Q: What does r2SCAN+U give for the (0 0 1) surface plane of orthorhombic perovskite lanthanum orthochromite (terminated by 2 O over O)?
A: The surface energy is 1.62 J/m².

Q: What does r²SCAN give for the (1 0 0) surface plane of RuNb2B2 (P4/mnc, No. 128) (terminated by half a plane of Ru over 2 B)?
A: The surface energy is 3.15 J/m².

Task: estimate the r2SCAN+U+rVV10 result for the (010) surface of (NH4)2VOF4 (Pna21) (ending in H over H (out of NH2), NH (out of NH2) and F).
Answer: surface energy 0.27 J/m²

Task: estimate the r²SCAN result for the (1 1 1) surface plane of beta-ruthenium tetraphosphide (P-1, No. 2) (terminated by P over P and Ru).
Answer: surface energy 1.24 J/m²

Task: estimate the r2SCAN+rVV10 result for the (0 0 1) surface plane of PrTeCl (P4/nmm, No. 129) (terminated by Te over Pr).
Answer: surface energy 0.58 J/m²

Q: What does r²SCAN give for the (1 0 0) surface plane of Ru3Zr2Sc (P4/mmm, No. 123) (terminated by half a plane of Ru over ScZr2)?
A: The surface energy is 2.50 J/m².

Q: What does r²SCAN give for the (0 0 1) surface plane of Pt3Hf2 (I4/mmm, No. 139) (terminated by half a plane of Pt over Hf)?
A: The surface energy is 1.98 J/m².

Q: What does r2SCAN+rVV10 give for the (1 0 0) surface plane of InY4S2 (Cmcm, No. 63) (terminated by InY4S2 over InY4S2)?
A: The surface energy is 1.36 J/m².